Simulation summary

crystal  space group  case  functional  remark  result
AgSbTeO6  P-31c, no. 163  -  r2SCAN meta-GGA  no self-trapped carrier was found  electron self-trapping energy 0.00 eV
SrB2S4(120) slab  P21/c, no. 14  -  r2SCAN meta-GGA  -  γ_surf 0.3 J/m^2
half-Heusler LiMgSb  -  -  RPA on RPBE's orbitals, for r²SCAN+rVV10's lowest face  -  γ_RPA 0.62 J/m^2
Ti4Cd2O  C2/m  (20-3) surface  r2SCAN meta-GGA  -  E_vac − EF 3.7 eV